1. Ca4VO5 (R-3m): r2SCAN atomic volume 12.8 Å³ per atom
2. Ca2Cu2Te3 (P-3m1): r2SCAN atomic volume 26.7 Å³ per atom